formula	symmetry	method	remark	energy of mixing from SrS and BaS in the Fm-3m structure [meV/atom]
ordered Ba0.25Sr0.75S	Pm-3m, no. 221	HSE	doubtful: it includes the strain energy of another functional's geometry	32.26